Computed values

crystal & symmetry & functional & result \\
\hline
Ba3PdBi2 & Pnma & hybrid DFT (HSE06) & theoretical VBM–CBM gap 0.61 eV \\
rhombohedral Ca1 Mg15 O48 Sn16 & #146 & r2SCANh & theoretical VBM–CBM gap 4.47 eV \\
tetragonal yttrium dicarbide & - & DFT (r2SCAN) & G-modulus 47 GPa; elastic modulus 125 GPa \\
cubic Ca$_2$GeO$_4$ (calcium orthogermanate) & #227 & r2SCAN+rVV10 & enthalpy of formation -2.71 eV atom⁻¹ \\